First-principles data

Q: What does DFT (PBEsol) give for the (001) surface plane of monoclinic BaTiS4 (C2/c) (thickness t = 11.1 Å)?
A: The EA is 4.01 eV.

Task: estimate the HISS result for the (110) surface of B2PAs (I-42d) (11.5 Å film).
Answer: EA 4.81 eV